compound, space group, system, method, "shortest Ir–As bond length, q = +2 [Å]", "Ir off-site displacement, q = +2 [Å]", "shortest Ir–As bond length, q = +1 [Å]", "Ir off-site displacement, q = +1 [Å]", "shortest Ir–As bond length, q = 0 [Å]", "Ir off-site displacement, q = 0 [Å]"
Ga7AlAs8, F-43m, "iridium substituting for aluminum (IrAl), an ordered alloy", r2SCAN meta-GGA, 2.38, 0.05, 2.39, 0.01, 2.38, 0.15